Computed values

Task: estimate the r2SCAN result for Sn3Si7 (Cm).
Answer: me* 0.25 m0

Task: estimate the revTPSS result for GaAl4AsSb4 (No. 44) (pressurized to 1 GPa).
Answer: me* 0.12 m0

Q: What does LDA give for Al5P2As2Sb (No. 5) (remark: doubtful)?
A: The me* is 0.32 m0.

Q: What does rev-vdW-DF2 give for Bi3SbSeTe5 (No. 160) (+3% (0001) biaxial strain, out-of-plane dimension fixed) (remark: doubtful: the gap is so narrow that the bands may be inverted)?
A: The me* is 0.10 m0.